{"compound": "Cr5Pt3", "space_group": "No. 65", "method": "DFT-r2SCAN", "mean Bader charge (Cr) [e]": 0.76, "mean Bader charge (Pt) [e]": -1.27}
{"compound": "Co5Se8", "space_group": "F-43m", "method": "DFT-r2SCAN", "formation energy [eV per atom]": -0.32}